Simulation summary

Task: estimate the ωB97X-D3(BJ) result for the gas-phase reaction WCl5 + Si(NH2)(OSiH3)3 → W(NHSi(OSiH3)3)Cl4 + HCl (second reactant: a molecular model of an amino group on oxide; surface modeled: silicon oxynitride).
Answer: length of the reacting W–Cl bond in the first reactant 2.30 Å, W–Cl Mayer bond order in the first reactant (reacting bond) 1.10, Hirshfeld partial charge on the W atom of the first reactant 0.51 e, length of the hydrogen–nitrogen bond that reacts in the second reactant 1.01 Å and H–N Mayer bond order in the second reactant (reacting bond) 0.93